Compound & System & Theory & Remark & Result \\
\hline
amorphous phase of In-Ga-Zn-O with 2:3:1 cation stoichiometry & O atom (bonded to 1 In and 2 Ga; 2.77 Å from the defect) at an O vacancy with one H 6.0 Å away (charge -1; as H on metal; the missing O was bonded to 1 In and 2 Ga; the metals nearest to the vacant site are In at 2.0 Å, Zn at 2.3 Å, Ga at 2.5 Å, Ga at 3.0 Å and In at 3.1 Å) & r2SCAN meta-GGA & such values missed their lab check; a learned potential made the glass; it may ionize in a larger cell; metals trap two of the electrons, and in HSE06 such forms are almost never as stable as charge +1 & C_Q(¹⁷O) 5.08 MHz; EFG tensor asymmetry 0.83 \\
amorphous phase of In-Ga-Zn-O with 3:2:1 cation stoichiometry & O atom (bonded to 3 In and 1 Ga; 3.69 Å from the defect) at interstitial H (charge -1; as H on metal; nearest metals In at 1.8 Å, Ga at 2.0 Å, Zn at 2.0 Å, Ga at 2.8 Å and Ga at 3.1 Å) & LAK on r2SCAN geometries & such values missed their lab check; a learned potential made the glass; usually not the lowest form at this charge & C_Q(¹⁷O) -2.95 MHz \\
non-crystalline In-Ga oxide of metal composition In:Ga = 3:1 & O atom (bonded to 4 In; 3.35 Å from the defect) at interstitial H (charge +1; as a hydroxyl; nearest metals Ga at 2.5 Å, In at 2.5 Å, In at 2.6 Å, In at 2.6 Å and In at 3.1 Å) & r2SCAN meta-GGA & such values missed their lab check; a learned potential made the glass & C_Q(¹⁷O) 3.36 MHz; EFG tensor asymmetry 0.83 \\
am-In$_2$O$_3$ & O atom (bonded to 4 In; 3.14 Å from the defect) at an O vacancy holding two H (charge 0; as two H on metals; the missing O was bonded to 4 In; nearest metals In at 2.1 Å, In at 2.2 Å, In at 2.4 Å, In at 2.9 Å and In at 3.9 Å) & LAK on r2SCAN geometries & such values missed their lab check; a learned potential made the glass & C_Q(¹⁷O) 2.97 MHz \\
amorphous Ga2O3 & O atom (bonded to 3 Ga; 2.60 Å from the defect) at interstitial H (charge -1; as H on metal; nearest metals Ga at 1.7 Å, Ga at 1.9 Å, Ga at 2.8 Å, Ga at 3.2 Å and Ga at 3.3 Å) & HSE06 on r2SCAN geometries & such values missed their lab check; a learned potential made the glass; usually not the lowest form at this charge & C_Q(¹⁷O) 6.44 MHz \\
non-crystalline In-Ga oxide of metal composition In:Ga = 1:1 & O atom (bonded to 2 In and 2 Ga at 1.84 to 2.57 Å), non-defective cell, melt-quench realization 8 & LAK on r2SCAN geometries & such values missed their lab check; a learned potential made the glass & C_Q(¹⁷O) 3.49 MHz \\
non-crystalline Ga-Zn oxide of metal composition Ga:Zn = 5:1 & O atom (bonded to 1 Ga and 2 Zn at 1.83 to 1.99 Å), non-defective cell, melt-quench realization 3 & r2SCAN with semicore states & such values missed their lab check; a learned potential made the glass & C_Q(¹⁷O) 5.74 MHz \\
amorphous In-Ga-Zn oxide (In:Ga:Zn = 1:2:1) & O atom (bonded to 1 In, 1 Ga and 1 Zn; 3.73 Å from the defect) at an O vacancy (charge +2; the missing O was bonded to 1 In, 1 Ga and 2 Zn; nearest metals Ga at 2.5 Å, In at 2.6 Å, Zn at 2.6 Å, Zn at 3.4 Å and Ga at 3.5 Å) & LAK on r2SCAN geometries & such values missed their lab check; a learned potential made the glass & C_Q(¹⁷O) 5.13 MHz \\
non-crystalline In-Ga oxide of metal composition In:Ga = 2:1 & O atom (bonded to 1 In and 2 Ga; 3.24 Å from the defect) at an O vacancy holding one H (charge -1; as H on metal; the missing O was bonded to 2 In and 2 Ga; nearest metals In at 1.9 Å, Ga at 2.1 Å, In at 2.2 Å, Ga at 2.3 Å and Ga at 3.4 Å) & LAK on r2SCAN geometries & such values missed their lab check; a learned potential made the glass; it may ionize in a larger cell; metals trap two of the electrons, and in HSE06 such forms are almost never as stable as charge +1; includes a lasting rearrangement of the glass & C_Q(¹⁷O) 4.37 MHz \\
non-crystalline Ga-Zn oxide of metal composition Ga:Zn = 2:1 & O atom (bonded to 3 Zn; 3.77 Å from the defect) at interstitial H (charge -1; as H on metal; nearest metals Zn at 1.6 Å, Ga at 1.8 Å, Ga at 2.9 Å, Zn at 3.1 Å and Zn at 3.2 Å) & LAK on r2SCAN geometries & such values missed their lab check; a learned potential made the glass; usually not the lowest form at this charge & C_Q(¹⁷O) 5.11 MHz \\
non-crystalline In-Zn oxide of metal composition In:Zn = 1:1 & O atom (bonded to 4 Zn; 3.04 Å from the defect) at an O vacancy holding one H (charge -1; as H on metal; the missing O was bonded to 1 In and 2 Zn; nearest metals Zn at 1.7 Å, Zn at 1.9 Å, In at 2.1 Å, Zn at 3.3 Å and Zn at 3.5 Å) & HSE06 on r2SCAN geometries & such values missed their lab check; a learned potential made the glass; it may ionize in a larger cell; metals trap two of the electrons, and in HSE06 such forms are almost never as stable as charge +1; the sign means little, as η is near 1 & C_Q(¹⁷O) 2.09 MHz \\
amorphous In-Zn oxide (In:Zn = 1:3) & O atom (bonded to 2 In and 2 Zn; 3.67 Å from the defect) at interstitial H (charge +1; as a hydroxyl; nearest metals Zn at 2.4 Å, Zn at 2.5 Å, In at 2.6 Å, In at 2.7 Å and In at 2.7 Å) & HSE06 on r2SCAN geometries & such values missed their lab check; a learned potential made the glass & C_Q(¹⁷O) -3.04 MHz \\
amorphous phase of In-Ga-Zn-O with 1:1:4 cation stoichiometry & O atom (bonded to 1 Ga and 3 Zn; 3.59 Å from the defect) at an O vacancy (charge 0; the missing O was bonded to 3 Zn; nearest metals Zn at 1.6 Å, Zn at 1.7 Å, Zn at 2.1 Å, Zn at 3.0 Å and Zn at 3.0 Å) & LAK on r2SCAN geometries & such values missed their lab check; a learned potential made the glass & C_Q(¹⁷O) 3.91 MHz \\
non-crystalline In-Zn oxide of metal composition In:Zn = 2:1 & O atom (bonded to 3 In and 1 Zn at 1.90 to 2.40 Å), non-defective cell, melt-quench realization 7 & LAK on r2SCAN geometries & such values missed their lab check; a learned potential made the glass & C_Q(¹⁷O) 0.83 MHz \\
amorphous phase of In-Ga-Zn-O with 5:1:3 cation stoichiometry & O atom (bonded to 4 In at 2.09 to 2.29 Å) (the lower in coupling of 2 such), non-defective cell, melt-quench realization 6 & LAK on r2SCAN geometries & such values missed their lab check; a learned potential made the glass & C_Q(¹⁷O) 1.47 MHz \\
amorphous phase of In-Ga-Zn-O with 1:4:1 cation stoichiometry & O atom (bonded to 3 Ga; 2.34 Å from the defect) at interstitial H (charge -1; as a hydroxyl; nearest metals Ga at 2.4 Å, Zn at 2.4 Å, Ga at 2.5 Å, Ga at 2.5 Å and In at 2.8 Å) & HSE06 on r2SCAN geometries & such values missed their lab check; a learned potential made the glass; metals trap two of the electrons, and in HSE06 such forms are almost never as stable as charge +1 & C_Q(¹⁷O) 6.44 MHz \\
am-InGaZnO$_4$ & O atom (bonded to 2 In and 1 Ga; 2.80 Å from the defect) at interstitial H (charge -1; as H on metal; nearest metals Zn at 1.6 Å, In at 1.9 Å, Zn at 2.5 Å, Ga at 3.5 Å and Ga at 3.5 Å) & r2SCAN meta-GGA & such values missed their lab check; a learned potential made the glass; usually not the lowest form at this charge & C_Q(¹⁷O) 6.10 MHz; EFG tensor asymmetry 0.59 \\
amorphous phase of In-Ga-Zn-O with 5:1:6 cation stoichiometry & O atom (bonded to 1 In and 3 Zn; 3.78 Å from the defect) at an O vacancy holding one H (charge +1; as H on metal; the missing O was bonded to 4 Zn; nearest metals Zn at 1.9 Å, Zn at 1.9 Å, Zn at 1.9 Å, Zn at 2.2 Å and Ga at 3.4 Å) & HSE06 on r2SCAN geometries & such values missed their lab check; a learned potential made the glass & C_Q(¹⁷O) -2.85 MHz \\
non-crystalline In-Ga oxide of metal composition In:Ga = 1:5 & O atom (bonded to 3 Ga; 2.75 Å from the defect) at an O vacancy holding one H (charge +1; as H on metal; the missing O was bonded to 1 In and 2 Ga; nearest metals Ga at 2.0 Å, In at 2.1 Å, Ga at 3.0 Å, Ga at 3.1 Å and Ga at 3.6 Å) & HSE06 on r2SCAN geometries & such values missed their lab check; a learned potential made the glass & C_Q(¹⁷O) 4.67 MHz \\
amorphous In-Zn oxide (In:Zn = 1:2) & O atom (bonded to 1 In and 3 Zn; 3.55 Å from the defect) at an O vacancy holding one H (charge +1; as H on metal; the missing O was bonded to 4 Zn; nearest metals Zn at 1.9 Å, Zn at 1.9 Å, Zn at 2.0 Å, Zn at 2.5 Å and Zn at 3.5 Å) & LAK on r2SCAN geometries & such values missed their lab check; a learned potential made the glass & C_Q(¹⁷O) 3.17 MHz \\
non-crystalline In-Zn oxide of metal composition In:Zn = 5:1 & O atom (bonded to 4 In; 2.84 Å from the defect) at interstitial H (charge +1; as a hydroxyl; nearest metals In at 2.6 Å, In at 2.6 Å, In at 2.6 Å, In at 2.8 Å and In at 3.4 Å) & HSE06 on r2SCAN geometries & such values missed their lab check; a learned potential made the glass; the sign means little, as η is near 1 & C_Q(¹⁷O) -2.93 MHz \\
amorphous phase of In-Ga-Zn-O with 1:1:2 cation stoichiometry & O atom (bonded to 1 In, 1 Ga and 1 Zn; 3.13 Å from the defect) at an O vacancy holding one H (charge +1; as H on metal; the missing O was bonded to 1 Ga and 2 Zn; nearest metals Ga at 1.9 Å, Zn at 1.9 Å, Zn at 2.5 Å, Ga at 3.3 Å and Zn at 3.4 Å) & HSE06 on r2SCAN geometries & such values missed their lab check; a learned potential made the glass & C_Q(¹⁷O) 5.71 MHz \\
amorphous phase of In-Ga-Zn-O with 2:1:3 cation stoichiometry & O atom (bonded to 1 In and 3 Zn; 3.11 Å from the defect) at an O vacancy holding one H (charge +1; as H on metal; the missing O was bonded to 1 In, 1 Ga and 1 Zn; nearest metals Zn at 1.9 Å, In at 2.2 Å, In at 3.0 Å, Zn at 3.1 Å and Zn at 3.1 Å) & r2SCAN meta-GGA & such values missed their lab check; a learned potential made the glass; includes a lasting rearrangement of the glass; the sign means little, as η is near 1 & C_Q(¹⁷O) 1.79 MHz; EFG tensor asymmetry 0.99 \\
amorphous phase of In-Ga-Zn-O with 2:1:1 cation stoichiometry & O atom (bonded to 4 In; 2.87 Å from the defect) at an O vacancy holding two H (charge 0; as two H on metals; the missing O was bonded to 1 In, 2 Ga and 1 Zn; nearest metals Ga at 1.7 Å, Zn at 1.8 Å, In at 2.2 Å, Ga at 3.1 Å and In at 3.7 Å) & r2SCAN meta-GGA & such values missed their lab check; a learned potential made the glass & C_Q(¹⁷O) -1.22 MHz; EFG tensor asymmetry 0.41 \\
amorphous phase of In-Ga-Zn-O with 1:3:6 cation stoichiometry & O atom (bonded to 4 Zn; 3.10 Å from the defect) at an O vacancy holding one H (charge -1; as H on metal; the missing O was bonded to 2 Ga and 1 Zn; nearest metals Ga at 1.7 Å, Zn at 1.9 Å, Ga at 2.5 Å, Zn at 3.2 Å and Ga at 3.3 Å) & r2SCAN meta-GGA & such values missed their lab check; a learned potential made the glass; it may ionize in a larger cell; metals trap two of the electrons, and in HSE06 such forms are almost never as stable as charge +1 & C_Q(¹⁷O) 1.30 MHz; EFG tensor asymmetry 0.42 \\
non-crystalline In-Ga oxide of metal composition In:Ga = 1:2 & O atom (bonded to 2 In and 2 Ga; 3.54 Å from the defect) at interstitial H (charge -1; as a hydroxyl; nearest metals Ga at 2.3 Å, Ga at 2.5 Å, In at 2.5 Å, Ga at 2.9 Å and In at 3.0 Å) & LAK on r2SCAN geometries & such values missed their lab check; a learned potential made the glass; metals trap two of the electrons, and in HSE06 such forms are almost never as stable as charge +1; includes a lasting rearrangement of the glass & C_Q(¹⁷O) -1.90 MHz \\
non-crystalline In-Zn oxide of metal composition In:Zn = 1:5 & O atom (bonded to 2 In and 2 Zn; 3.66 Å from the defect) at interstitial H (charge -1; as a hydroxyl; nearest metals Zn at 2.5 Å, Zn at 2.5 Å, Zn at 2.5 Å, Zn at 2.6 Å and Zn at 3.1 Å) & HSE06 on r2SCAN geometries & such values missed their lab check; a learned potential made the glass; it may ionize in a larger cell; metals trap two of the electrons, and in HSE06 such forms are almost never as stable as charge +1 & C_Q(¹⁷O) 2.66 MHz \\
amorphous phase of In-Ga-Zn-O with 3:1:1 cation stoichiometry & O atom (bonded to 3 In; 2.85 Å from the defect) at an O vacancy holding two H (charge 0; as two H on metals; the missing O was bonded to 1 In and 2 Ga; nearest metals Ga at 2.0 Å, Ga at 2.2 Å, In at 2.7 Å, In at 3.4 Å and In at 3.6 Å) & LAK on r2SCAN geometries & such values missed their lab check; a learned potential made the glass & C_Q(¹⁷O) 4.26 MHz \\
non-crystalline Ga-Zn oxide of metal composition Ga:Zn = 1:5 & O atom (bonded to 4 Zn; 3.30 Å from the defect) at an O vacancy (charge 0; the missing O was bonded to 1 Ga and 2 Zn; nearest metals Zn at 1.6 Å, Zn at 1.6 Å, Ga at 2.4 Å, Zn at 2.7 Å and Zn at 2.8 Å) & HSE06 on r2SCAN geometries & such values missed their lab check; a learned potential made the glass & C_Q(¹⁷O) 2.50 MHz \\
amorphous phase of In-Ga-Zn-O with 2:1:2 cation stoichiometry & O atom (bonded to 3 In and 1 Zn; 3.51 Å from the defect) at an O vacancy holding two H (charge +2; as one H on metal and a hydroxyl; the missing O was bonded to 3 In and 1 Zn; nearest metals Zn at 1.9 Å, In at 2.1 Å, In at 2.2 Å, Ga at 3.7 Å and In at 3.8 Å) & LAK on r2SCAN geometries & such values missed their lab check; a learned potential made the glass & C_Q(¹⁷O) -2.21 MHz \\